r2SCAN run on an O vacancy holding two H in amorphous InGaZnO4 (cooled at 3 K/ps), mean over sites, Fermi level at the conduction band minimum, against ½O2 and ½H2 (remark: a learned potential made the glass; not checked against measurements) finished: E_form, charge state +2 = 2.62 eV, E_form, charge state 0 = 4.05 eV
HSE06-D3(BJ) on r2SCAN+rVV10 geometries run on R-type WS2 homobilayer with AbA AbA stacking, stacking order: bottom → top, anions: uppercase (remark: not checked against measurements; sensitive to the layer spacing, which this method didn't relax) finished: ΔE_tot w.r.t. AbA BcB stacking = 121.79 meV per unit cell
PBEsol ΔSCF on r2SCAN+rVV10 geometries run on amorphous SiO2 with 4.1 OH groups/nm², B atom (bonded to 3 O of the surface) of the adsorbed product of the step O-H* + (O)2BCl* → (O)3B* + HCl (earlier: BCl3 binds at O-H and loses Cl as HCl, then the grafted group loses Cl as HCl to another O-H), at a coverage of 0.69/nm² (remark: its lab check passed, but had no case like this; one small patch, and a learned potential made the glass; the surface is metastable, as it has a lower form; the product may have lower forms) finished: B 1s core-electron binding energy (CEBE) from the adsorbate-free substrate's vacuum level on a scale anchored to one measured line = 198.99 eV
r2SCAN+rVV10 run on C2H2 on amorphous Al2O3 with 7.2 OH/nm², not dissociated, surface concentration 0.90E14 cm-2 (remark: one small patch, and a learned potential made the glass; the surface is metastable, as it has a lower form; at best metastable, as a reacted form is lower in r2SCAN+rVV10) finished: vacuum-level change caused by the adsorbate = -0.13 eV
r2SCAN run on Al1 Rh1 (space group #221), suspended 0.95 nm diameter [100]-oriented nanowire, longitudinal transport at 300 K, one 16-atom Al8Rh8 unit per period (remark: not checked against measurements) finished: G_ball = 7.12 G₀, G_ballistic/A = 0.778 ×10¹⁵ S/m², ballistic conductance per unit area normalised by its bulk value = 1.66, relative conductivity σ/σ_bulk (constant-τ approximation, same τ for both) = 1.46
HSE06 run on wurtzite AlN with 8.33% Be and 8.33% Zr on the cation sublattice, zero stress, one Al40Be4Zr4N48 special quasirandom structure (SQS) (remark: the same calculation in r2SCAN+rVV10 missed its lab check) finished: high-frequency dielectric constant perpendicular to the c axis = 4.49, out-of-plane optical dielectric constant (parallel to c) = 4.73
scalar-relativistic CCSD(T) run on an isolated pair of neutral W and Tl atoms, lowest electronic state found, relative to the separate atoms (remark: not checked against measurements) finished: E_int at R = 0.9 Å = 547.1 eV, E_int at R = 1 Å = 339.3 eV, E_int at R = 1.1 Å = 216.1 eV
B2GP-PLYP-D3(BJ)//ωB97X-D3(BJ) run on gaseous InMe2(dmp), name: (3-dimethylaminopropyl)dimethylindium (DADI) (remark: not checked against measurements; the ion is at best metastable; a dipole-bound anion wouldn't show in this basis) finished: electron affinity (adiabatic, anion rearranged) = -0.49 eV
RPBE//rev-vdW-DF2 run on reaction [CH3][N]1[Si]2[N]([CH3])[C]12[CH3]* → cyclo[C(CH3)N(CH3)SiN(CH3)]* on Ru(10-11) (remark: a bond is so stretched that an adsorbate may be little more than its pieces; the barrier may be far too high, as the path may not begin at the reactant's lowest pose; further bonds break past the saddle) finished: transition-state energy relative to the adsorbed reactant = 0.40 eV
HSE06 run on Si vacancy near the SiO2/Si(110) interface, Δz = 1.0 Å into Si from interface 1, bonded to 1 O, 3 Si (remark: one site in one model; includes a wider rearrangement of the stack; this method missed its lab check; includes rebonding) finished: configuration coordinate displacement ΔQ for the +1/0 transition = 19.4 amu^½ Å
r2SCAN+rVV10//PBE0-D3(BJ) run on gas-phase reaction Al(N(CH3)2)2Cp → AlH(N(CH3)2)Cp + CH3NCH2 (remark: the same calculation in ωB97M-V missed its lab check on main-group barriers) finished: ΔH‡(298 K), single step = 160.9 kJ mol⁻¹
r2SCAN+rVV10 run on Sc-doped layered hexagonal AlN (27.1% of cation sites, layers held flat), zero stress, one Al35Sc13N48 special quasirandom structure (SQS) finished: effective number of nearest neighbors of Al = 4.6, average bond length of Al = 1.970 angstrom, effective number of nearest neighbors of Sc = 4.9, average bond length of Sc = 2.103 angstrom, effective number of nearest neighbors of N = 4.6, average bond length of N = 2.000 angstrom
HSE06 at r2SCAN's lattice run on ordered Hf0.5Zr0.5O2 (space group #7), N_O, polar orthorhombic phase, Hf and Zr in alternate (001) planes, charge +3, at a 3-fold site of O, C1 symmetry, local vibrational mode: the 2nd highest of 2, mainly a stretch of O-N (remark: its lab check passed, but had no case like this; the structure may be metastable in r2SCAN; may lie within the host's longitudinal optical band) finished: ν_harm = 908 1/cm
RPBE run on Mo_4 cluster adsorbed on Ta(110), minimum-energy configuration found, non-reacted with the surface (remark: the same calculation in r2SCAN+rVV10 missed its lab check) finished: per-atom dissociation energy of the supported cluster into isolated adatoms = 0.44 eV, E_detach (one atom to an isolated adatom) = 0.80 eV, energy per metal atom referenced to the bulk phase of the metal = 0.51 eV, average energy per atom needed to remove all atoms of the cluster from the surface to vacuum as free atoms = 5.14 eV, dissociation energy into adsorbed 2-atom and 2-atom clusters = 0.86 eV
transition-state theory on r2SCAN+rVV10 run on InP (001) (clean, 2x4 mixed-dimer reconstruction), reaction AsH2C(CH3)3(g) → AsHC(CH3)3* + H* (dissociative adsorption; AsHC(CH3)3 goes to the In atom and H to the P atom) at the two atoms of one dimer (bare In and bare P), 2.77 nm² surface cell (remark: this method missed its lab check on barriers) finished: log10 of the rate constant in s⁻¹ from the adsorbed state at 400 °C = 5.7, log10 of the rate constant in s⁻¹ from the adsorbed state at 550 °C = 7.0, log10 of the rate constant in s⁻¹ from the adsorbed state at 700 °C = 7.9
r2SCAN run on P_Si at the (113) twin boundary in C54 TiSi2, one impurity atom per 0.72 nm², a being the shortest cell edge and c the longest (remark: not checked against measurements; the fracture surfaces are metastable) finished: Δ(2γ_int) per solute atom in the Rice-Wang model, solute in the as-cleaved position (negative = embrittling) = -0.45 eV, ΔW_sep (solute at its as-cleaved surface site) = -0.10 J/m^2, segregation energy at the free surface without solute redistribution after cleavage, zero at a substitutional site in bulk TiSi2 (negative = segregates) = -0.65 eV
r2SCAN run on orthorhombic MoGe2, after r2SCAN structural relaxation, unit cell with b < a < c finished: areal ballistic conductance for transport normal to the (001) plane = 0.0736 ×10¹⁵ S/m², areal ballistic conductance for transport normal to the (100) plane = 0.0711 ×10¹⁵ S/m², areal ballistic conductance for transport normal to the (010) plane = 0.0796 ×10¹⁵ S/m², areal ballistic conductance for transport normal to the (110) plane = 0.0790 ×10¹⁵ S/m², areal ballistic conductance for transport normal to the (101) plane = 0.0749 ×10¹⁵ S/m², areal ballistic conductance for transport normal to the (011) plane = 0.0807 ×10¹⁵ S/m²
transition-state theory on r2SCAN+rVV10 run on Cu(111) (clean surface), bis(ethylcyclopentadienyl)ruthenium adsorbed on a full inhibitor layer of diethyl sulfide (bound by Et2S → C4H9S* + ½ H2; 2.7 per nm²), less one molecule per cell,, 1.48 nm² slab cell, gas phase at 10 Pa (remark: not checked against measurements; with estimated vibrations) finished: log10(θ) at adsorption-desorption equilibrium for the intact molecule, 250 °C, reactions ignored = -5.0
r2SCAN+rVV10 run on cubic ZrO2 (111) slab model (space group P-43m, 3 cation layers, no substrate), clean surface, symmetry-constrained (remark: the same calculation in HSE06 missed its lab check; keeps its phase only while its symmetry is held; the k-mesh can miss a band edge) finished: ionisation energy from the bulk band edge (face with the higher vacuum level) = 7.64 eV, IP (bulk VBM, lower-vacuum-level side) = 7.59 eV
r2SCAN run on In2O3 in the amorphous state, In atom (bonded to 6 O; to 5 O without the defect; 2.61 Å from the defect) at interstitial H (charge +1; as a hydroxyl; nearest metals In at 2.6 Å, In at 2.8 Å, In at 2.9 Å, In at 3.2 Å and In at 3.3 Å) (remark: such values missed their lab check, which had only other elements; a learned potential made the glass; the sign means little, as η is near 1) finished: ¹¹⁵In quadrupolar coupling constant C_Q = 224 MHz, ηQ = 0.92
RPBE//rev-vdW-DF2 run on the reaction MoOF2* → MoF2* + O* on Mo(110) (remark: the saddle has no imaginary mode on a rigid slab; the barrier may be too low, as DFT didn't follow the whole path) finished: transition-state energy relative to the adsorbed reactant = 0.23 eV
HSE06 on r2SCAN geometries run on non-crystalline In–Ga–Zn oxide with [In]:[Ga]:[Zn] = 5:1:6, H atom (neighbours Ga at 1.65 Å (which has 3 O), In at 1.88 Å (4 O); nearest O at 2.72 and 2.77 Å) at an O vacancy holding two H (charge +1; as two H on metals; the missing O was bonded to 2 In and 1 Ga; nearest metals Ga at 1.7 Å, In at 2.1 Å, Zn at 3.1 Å, In at 3.3 Å and Zn at 3.3 Å) (remark: a learned potential made the glass; the structure isn't a minimum in HSE06; this form is never the stable one in HSE06) finished: s-orbital spin population in the atom's PAW sphere = 0.001 electrons
ωB97M-V//r2SCAN+rVV10 run on Si(100)-(2×1) with two H per dimer, one on each dimer atom, reaction Si-H* + SiH3(NSi2H6) → Si-SiH3* + disilazane, 1.18 nm² supercell (remark: not checked against measurements) finished: reaction energy with the products still adsorbed, referenced to the separated reactants = -0.07 eV, reaction energy between isolated reactants and isolated products = 0.29 eV, gaseous product desorption energy = 0.36 eV
HSE06 run on rutile GeO2 (space group P42/mnm), N on O's site, charge 0, spin 1/2, about C2v symmetry, nucleus: Ge with 6 O at 1.88 to 1.91 Å, 4.35 Å from the atom with the most spin (remark: the isotropic part lacks core polarization) finished: isotropic component of the germanium-73 hyperfine tensor = 1.20 MHz, b(⁷³Ge) (hyperfine tensor with A∥ = a + 2b) = 0.03 MHz
harmonic transition-state theory on RPBE//rev-vdW-DF2 run on surface reaction Nb(CO)4_ads → Nb(CO)3_ads + CO_ads on NbSi2(10-12), Si termination (remark: the surface itself rearranges) finished: log10 k_fwd (s⁻¹) at 200 °C = 10.7, log10 k_fwd (s⁻¹) at 300 °C = 11.3, log10 k_fwd (s⁻¹) at 400 °C = 11.7
transition-state theory on r2SCAN+rVV10 run on amorphous Si3N4 with 4.3 NH2 and 4.3 NH per nm², HfCl4 adsorbed on a full inhibitor layer of benzotriazole (bound by benzotriazole + NH2* → C6H4N3* + NH3; 3.4 per nm²), less one molecule per cell,, 1.16 nm² cell, gas at 10 Pa (remark: not checked against measurements; one patch of a glass that a learned potential made; the slab has a lower form; with estimated vibrations) finished: log10(θ) at adsorption-desorption equilibrium for the intact molecule, 250 °C, reactions ignored = -2.2
r2SCAN-D4//PBE0-D3(BJ) run on gas-phase reaction NbCl4 → NbCl3 + Cl (remark: not checked against measurements) finished: BDE at 298 K = 414.7 kJ mol⁻¹
r2SCAN+rVV10 run on adsorbate-free CoSi2(111) cut to expose an intact Si-Co-Si sandwich layer, O atom (bonded to H and C, and to Si of the surface) of intact adsorbed CF3COOH, at a coverage of 0.91/nm² (remark: at best metastable, as a reacted form is lower) finished: d_O-H = 0.97 angstrom, d_O-C = 1.54 angstrom, O(adsorbate)-Si(surface) bond distance = 1.91 angstrom, height above the topmost non-hydrogen atom of the adsorbate-free surface = 1.4 angstrom
r2SCAN+rVV10 run on Hf(NEt2)4 adsorbed on Si0.5Ge0.5(100)-(2×1), with one H on each dimer atom, coverage 0.41 per nm², intact (remark: one random arrangement of the alloy) finished: deformation energy of the surface = 0.01 eV, distortion energy of the adsorbate, E_dist,ads = 0.05 eV, adsorbate-surface interaction energy E_int at the adsorbed geometry = -0.85 eV, nonlocal vdW term of the adsorption energy = -0.67 eV
HSE06 run on rutile TiO2, Na_Ti, using elemental reference phases for the atomic chemical potentials (remark: a hybrid suits this metal reservoir poorly; not checked against measurements) finished: defect formation energy at mid-gap = 7.24 eV, lowest-formation-energy charge state at midgap = -3 e, formation energy (charge +1, Fermi level at VBM) = 9.25 eV, formation energy (charge -3, Fermi level at VBM) = 12.35 eV
HSE06 run on S interstitial impurity inside a free-standing trigonal-prismatic (2H) MoS2 monolayer (remark: the same atoms are lower as another defect; the spin is unsure; such sites, shapes and spins missed their lab check) finished: total magnetic moment (spin only) in charge state -1 = 3 μ_B
r2SCAN run on amorphous ternary oxide containing indium and zinc in a mole ratio of 1 to 1, Zn atom (bonded to 4 O at 1.95 to 2.04 Å), quenched, defect-free, sample ID 3 (remark: such values missed their lab check; a learned potential made the glass) finished: nuclear quadrupole coupling constant C_Q of ⁶⁷Zn = 16.8 MHz, ηQ = 0.86